First-principles data

AgBaNbSe4 [P2_1/m]; r2SCAN and r2SCAN+rVV10 (remark: has imaginary modes); ε_∞: 6.57; RI: 2.56; optical birefringence: 0.187; electronic zero-frequency reflectivity R(0): 0.192; optical polarizability: 31.1 Å³ per formula unit; highest longitudinal-optic (LO) polar mode frequency: 351 cm^-1
LaAgO2 [R-3m]; HSE06; ε_∞: 4.06; RI: 2.02; optical birefringence: 0.051; electronic zero-frequency reflectivity R(0): 0.113; optical polarizability: 9.37 Å³ per formula unit
Cs3In2Br9 [P63/mmc]; r2SCAN and r2SCAN+rVV10; ε_∞: 3.28; lattice contribution to the static dielectric constant: 3.35; RI: 1.81; optical birefringence: 0.018; electronic zero-frequency reflectivity R(0): 0.083; optical polarizability: 50.2 Å³ per formula unit
Zn2In2O5 [P63/mmc]; HSE06; ε_∞: 3.95; RI: 1.99; optical birefringence: 0.040; electronic zero-frequency reflectivity R(0): 0.109; optical polarizability: 13.7 Å³ per formula unit; vs experimental value: Zn2In2O5 (phase not stated): refractive index = 2.4 (film, approximate value)
orthorhombic MgGeN2 [Pna21]; r²SCAN; ε_∞: 4.64; lattice contribution to the static dielectric constant: 4.06; RI: 2.15; optical birefringence: 0.045; electronic zero-frequency reflectivity R(0): 0.134; optical polarizability: 6.15 Å³ per formula unit
YAg2ScS4 [P2/m]; r²SCAN (remark: has imaginary modes); ε_∞: 7.38; RI: 2.72; optical birefringence: 0.144; electronic zero-frequency reflectivity R(0): 0.213; optical polarizability: 26.6 Å³ per formula unit; highest longitudinal-optic (LO) polar mode frequency: 331 cm^-1
AgFSSr [P4/nmm]; r²SCAN; ε_∞: 4.69; lattice contribution to the static dielectric constant: 16.6; RI: 2.16; optical birefringence: 0.231; electronic zero-frequency reflectivity R(0): 0.135; optical polarizability: 9.92 Å³ per formula unit
Mg6CdZnO8 [P4/mmm]; r²SCAN; ε_∞: 3.50; lattice contribution to the static dielectric constant: 10.8; RI: 1.87; optical birefringence: 0.035; electronic zero-frequency reflectivity R(0): 0.092; optical polarizability: 17.3 Å³ per formula unit
Ca2Hf7O16 [R-3]; r²SCAN; ε_∞: 4.24; lattice contribution to the static dielectric constant: 14.3; RI: 2.06; optical birefringence: 0.016; electronic zero-frequency reflectivity R(0): 0.120; optical polarizability: 37.7 Å³ per formula unit
IrO7P2 [P-1]; HSE06; ε_∞: 3.57; RI: 1.89; optical birefringence: 0.207; electronic zero-frequency reflectivity R(0): 0.095; optical polarizability: 13.9 Å³ per formula unit
tetragonal scheelite bismuth vanadium tetraoxide [I4_1/a]; r²SCAN; ε_∞: 6.46; lattice contribution to the static dielectric constant: 68.2; RI: 2.54; optical birefringence: 0.202; electronic zero-frequency reflectivity R(0): 0.190; optical polarizability: 11.7 Å³ per formula unit; vs experimental value: BiVO4 (phase not stated): refractive index = 2.45 (single crystal, at 670 nm, mean refractive index)
GdO3V [Pc]; HSE06; ε_∞: 4.97; RI: 2.23; optical birefringence: 0.027; electronic zero-frequency reflectivity R(0): 0.145; optical polarizability: 8.16 Å³ per formula unit
Ge2WF8 [P-1]; r2SCAN+U+rVV10 and HSE06; ε_∞: 2.69; RI: 1.64; optical birefringence: 0.116; electronic zero-frequency reflectivity R(0): 0.059; optical polarizability: 14.0 Å³ per formula unit; highest longitudinal-optic (LO) polar mode frequency: 644 cm^-1
barium hexagallate (BaGa12O19) [P6_3mc]; r²SCAN; ε_∞: 3.94; lattice contribution to the static dielectric constant: 9.39; RI: 1.98; optical birefringence: 0.022; electronic zero-frequency reflectivity R(0): 0.109; optical polarizability: 39.7 Å³ per formula unit
BaBrF5Pb2 [P4/nmm]; r²SCAN; ε_∞: 3.53; lattice contribution to the static dielectric constant: 18.6; RI: 1.88; optical birefringence: 0.086; electronic zero-frequency reflectivity R(0): 0.093; optical polarizability: 18.8 Å³ per formula unit
germanium(IV) sulfate (Ge(SO4)2) [C2/c]; HSE06; ε_∞: 2.44; RI: 1.56; optical birefringence: 0.146; electronic zero-frequency reflectivity R(0): 0.048; optical polarizability: 10.9 Å³ per formula unit
Bi14O24S [Cm]; r²SCAN (remark: has imaginary modes); ε_∞: 5.03; RI: 2.24; optical birefringence: 0.031; electronic zero-frequency reflectivity R(0): 0.147; optical polarizability: 89.7 Å³ per formula unit; highest longitudinal-optic (LO) polar mode frequency: 1116 cm^-1
CrHfO6Pt [P4_2nm]; HSE06; ε_∞: 7.10; RI: 2.66; optical birefringence: 0.040; electronic zero-frequency reflectivity R(0): 0.206; optical polarizability: 15.8 Å³ per formula unit
CuHo2O14S2Te2 [P-1]; r2SCAN and HSE06; ε_∞: 3.32; lattice contribution to the static dielectric constant: 5.93; RI: 1.82; optical birefringence: 0.116; electronic zero-frequency reflectivity R(0): 0.085; optical polarizability: 28.8 Å³ per formula unit
AgCoPdO4 [Imma]; r2SCAN+U; ε_∞: 11.4; lattice contribution to the static dielectric constant: 3.55; RI: 3.38; optical birefringence: 0.449; electronic zero-frequency reflectivity R(0): 0.295; optical polarizability: 14.6 Å³ per formula unit
Ag3ClCrO4 [P4/nmm]; HSE06; ε_∞: 4.67; RI: 2.16; optical birefringence: 0.032; electronic zero-frequency reflectivity R(0): 0.135; optical polarizability: 18.7 Å³ per formula unit
tsumgallite (gallium oxide hydroxide); r²SCAN; ε_∞: 3.49; lattice contribution to the static dielectric constant: 6.52; RI: 1.87; optical birefringence: 0.008; electronic zero-frequency reflectivity R(0): 0.091; optical polarizability: 3.55 Å³ per formula unit; vs experimental value: refractive index = 1.827 (at 589 nm)
CeHf7O16 [P-1]; r²SCAN; ε_∞: 4.81; lattice contribution to the static dielectric constant: 14.9; RI: 2.19; optical birefringence: 0.082; electronic zero-frequency reflectivity R(0): 0.140; optical polarizability: 38.2 Å³ per formula unit
La3CdAlS7 [P63]; r²SCAN; ε_∞: 6.35; lattice contribution to the static dielectric constant: 11.8; RI: 2.52; optical birefringence: 0.003; electronic zero-frequency reflectivity R(0): 0.186; optical polarizability: 43.2 Å³ per formula unit
Sm2O2(CN2) [P-3m1]; HSE06; ε_∞: 3.73; RI: 1.93; optical birefringence: 0.282; electronic zero-frequency reflectivity R(0): 0.101; optical polarizability: 11.9 Å³ per formula unit
Ba2S6TiV [P-3m1]; HSE06; ε_∞: 8.72; RI: 2.95; optical birefringence: 0.689; electronic zero-frequency reflectivity R(0): 0.244; optical polarizability: 38.9 Å³ per formula unit
yttrium tribromide (YBr3) [R-3]; HSE06; ε_∞: 3.24; RI: 1.80; optical birefringence: 0.080; electronic zero-frequency reflectivity R(0): 0.082; optical polarizability: 14.0 Å³ per formula unit
F4La2S [P4_2/mnm]; HSE06; ε_∞: 3.65; RI: 1.91; optical birefringence: 0.001; electronic zero-frequency reflectivity R(0): 0.098; optical polarizability: 12.5 Å³ per formula unit
SnNb2O6 [R3]; HSE06; ε_∞: 5.04; RI: 2.25; optical birefringence: 0.026; electronic zero-frequency reflectivity R(0): 0.147; optical polarizability: 17.2 Å³ per formula unit
AlF6Fe [R-3]; HSE06; ε_∞: 2.20; RI: 1.48; optical birefringence: 0.009; electronic zero-frequency reflectivity R(0): 0.038; optical polarizability: 6.36 Å³ per formula unit
Cs4O4Sn [P2_1/c]; HSE06; ε_∞: 3.06; RI: 1.75; optical birefringence: 0.021; electronic zero-frequency reflectivity R(0): 0.074; optical polarizability: 22.1 Å³ per formula unit
K5V3F14 [Cccm]; r2SCAN+U and HSE06; ε_∞: 2.09; lattice contribution to the static dielectric constant: 5.48; RI: 1.45; optical birefringence: 0.006; electronic zero-frequency reflectivity R(0): 0.033; optical polarizability: 21.4 Å³ per formula unit